First-principles data

RuMoTi2Sr4O12 (space group I4/mmm) | OFR2 (remark: doubtful: it includes the strain energy of another functional's geometry) | formation energy -2.82 eV per atom
Rh4LaMg (space group F-43m), neutral vacancy on the La sublattice (V_La), 24-atom simulation cell, with respect to the elemental phases | SCAN+rVV10 (remark: doubtful: it includes the strain energy of another functional's geometry) | formation enthalpy 4.08 eV
Zn3MgSSe3 (space group P3m1), (11-20)-oriented surface, t_film = 9.9 Å | hybrid DFT (HSE06) | EA 3.29 eV
FePTe (space group P2_1/c) | DFT-PBEsol | calculated minimum direct band gap 0.919 eV
AlB2 (aluminum diboride) (space group P6/mmm), Ag substituting for Al (Ag_Al), substituted fraction x = 1/24 | WC (remark: doubtful: it includes the strain energy of another functional's geometry) | substitution energy E_sub 1.96 eV
NiRb3O2, (100)-oriented film, approximately 9 Å thick, with K on the outermost Rb sites | optB88-vdW | maximum site-projected spin moment 0.803 μB
Zn3CuAgLa (space group P-6m2) | DFT (r2SCAN) | mean density of states in a window of roughly ±0.4 eV centred on E_F 0.471 states/eV per atom
IrCuLaGe2 (space group I-4m2) | DFT-PBEsol | softest optical mode frequency at q = 0 (negative if unstable) 54.03 1/cm
Y2PTe (space group R3m) | DFT-PBEsol | bulk modulus K 79 GPa
AgSnMnTe3 (space group P21/m), (100) surface, 15.1 Å film | HISS | calculated electronic band gap 0.00 eV
Ru2TaTi3 (space group P4/mmm), neutral Ru-on-Ti antisite (Ru_Ti) (8-fold site), 24-atom simulation cell, with respect to the elemental phases | hybrid DFT (HSE06) (remark: doubtful: it includes the strain energy of another functional's geometry) | formation enthalpy 3.29 eV
BiGaPt2Hf2, (110)-oriented film, film thickness ~9 Å | DFT-PBEsol | calculated electronic band gap 0.00 eV